Calculated properties

formula & space group & system & method & remark & result \\
\hline
Lu3ScGe4 & Cm & +2% biaxial strain in the (010) plane & TASK & doubtful: the average over energy may be far from the value at the Fermi level itself, and can even change the other way & D(E) averaged from about 0.2 eV below to about 0.2 eV above E$_{F}$ 0.367 states/eV per atom \\
IrPdCoFe$_{3}$ & P3m1, no. 156 & - & DFT (r2SCAN) & - & D(E) averaged from about 0.2 eV below to about 0.2 eV above E$_{F}$ 0.762 states/eV per atom; degree of spin polarisation around E$_{F}$ -66.36 %; maximum site-projected spin moment 3.123 μ_B; orbital part of the moment on the most strongly magnetic element 0.078 μ_B \\
Al$_{5}$NiRu$_{4}$ & C2/m, no. 12 & - & hybrid DFT (HSE06) & - & D(E) averaged from about 0.2 eV below to about 0.2 eV above E$_{F}$ 0.237 states/eV per atom \\
Ni$_{2}$Se & Cmcm, no. 63 & - & optB88-vdW & - & D(E) averaged from about 0.2 eV below to about 0.2 eV above E$_{F}$ 1.112 states/eV per atom \\